The etch step *AlF + HCl(g) → *AlF-Cl + H (on 1 O) (HCl splitting its H-Cl bond) on non-crystalline Al2O3 bearing 7.2 fluorine atoms per nm² (at a site with one Al that starts bonded to F at 1.78, O at 1.80, O at 1.88, O at 1.88 and O at 1.88 Å, 1.11 nm² cell) was studied in r²SCAN+rVV10 (remark: a surface atom is also pulled from its site; one patch of a glass that a learned potential made; one site of one small amorphous model; the surface is metastable, as it has a lower form; charges from the smooth valence density), where its net Bader charge on the atoms originating from the gas, with the products adsorbed equals -0.13 e.

The etch step (*O)2Si(OH)2 + H3PO4(g) → (*O)Si(OH)2(OPO(OH)2) + *OH (H3PO4 breaking the Si-O back bond) on hydroxylated α-quartz SiO2(0001) (9.7 geminal silanols/nm²) (periodic slab with a lateral area of 1.44 nm²) was studied in r²SCAN+rVV10 (remark: charges from the smooth valence density), where its total Bader charge Q of the gas-derived atoms in the TS structure equals -0.17 e and its net Bader charge on the atoms originating from the gas, with the products adsorbed equals -0.13 e.

Within r²SCAN+rVV10, the reaction GaMe3 → GaMe2* + Me* (dissociative adsorption) on bare amorphous InGaZnO4 (1.16 nm² cell) (remark: one patch of a glass that a learned potential made; charges from the smooth valence density) is found to have a total Bader charge of the atoms that came from the gas (with the products adsorbed) of 0.30 e.

The etch step (*C)3SiH + HCl(g) → (*C)2SiHCl + *CH (HCl breaking the Si-C back bond) on H-terminated 4H-SiC(0001) (one H per surface Si atom) (periodic slab with a lateral area of 0.98 nm²) was studied in r²SCAN+rVV10 (remark: on the hexagonally stacked one of this polytype's two terraces; charges from the smooth valence density), where its total Bader charge Q of the gas-derived atoms in the TS structure equals -0.29 e and its net Bader charge on the atoms originating from the gas, with the products adsorbed equals -0.86 e.

The etch step CH2F2(g) → CH2F (on 1 O and 1 Zn) + F (on 1 Zn) (CH2F2 breaking its C-F bond) on bare wurtzite ZnO(10-10) (1.34 nm² cell) was studied in r²SCAN+rVV10 (remark: charges from the smooth valence density), where its total Bader charge Q of the gas-derived atoms in the TS structure equals -0.11 e and its net Bader charge on the atoms originating from the gas, with the products adsorbed equals -0.19 e.

The etch step SF4(g) → F (on 1 Ga) + SF3 (on 1 Ga and 1 N) (SF4 breaking its S-F bond) on bare GaN(10-10) slab (periodic slab with a lateral area of 0.99 nm²) was studied in r²SCAN+rVV10 (remark: charges from the smooth valence density), where its net Bader charge on the atoms originating from the gas, with the products adsorbed equals -0.47 e.

The etch step *AlF + HF(g) → *AlF-F + H (on 1 N) (HF splitting its H-F bond) on AlN(10-10), with one F on each top Al and one H on each top N (0.93 nm² cell) was studied in r²SCAN+rVV10 (remark: the saddle covers only a later part of the step; charges from the smooth valence density), where its total Bader charge Q of the gas-derived atoms in the TS structure equals -0.14 e.

Within r²SCAN+rVV10, the reaction Ga(CH3)3(g) → Ga(CH3)2* + CH3* (dissociative adsorption; Ga(CH3)2 goes to the P atom and CH3 to the Ga atom) at two bonded surface atoms (bare Ga and bare P) on clean GaP(110) (1.25 nm² cell) (remark: charges from the smooth valence density) is found to have a total Bader charge of the atoms that came from the gas (with the products adsorbed) of 0.03 e.

The etch step (*N)2(*NH)SnF + HF(g) → (*N)2SnF2···*NH2 (HF adding across the Sn-N back bond (to *NH); Sn in place of the reacting Si atom) on β-Si3N4(0001) with 6.0 × 10¹⁴ NH2/cm² and 6.0 × 10¹⁴ NH/cm² (periodic slab with a lateral area of 1.50 nm²) was studied in r²SCAN+rVV10 (remark: the saddle may be that of another motion; charges from the smooth valence density), where its total Bader charge Q of the gas-derived atoms in the TS structure equals -0.11 e.

Within r²SCAN+rVV10, the etch step HCl(g) → Cl (on 2 In) + H (on 1 O) (HCl splitting its H-Cl bond, starting over In and O) on bare bixbyite In2O3(111) slab (periodic slab with a lateral area of 1.78 nm²) (remark: charges from the smooth valence density) is found to have a net Bader charge on the atoms originating from the gas, with the products adsorbed of -0.02 e.

The etch step Br2(g) → Br (held as an anion, near the surface but with no covalent bond to it) + Br (on 3 Mo) (Br2 breaking its Br-Br bond) on monolayer MoS2, with one top S in 16 missing (periodic slab with a lateral area of 1.40 nm²) was studied in r²SCAN+rVV10 (remark: charges from the smooth valence density), where its net Bader charge on the atoms originating from the gas, with the products adsorbed equals -0.78 e.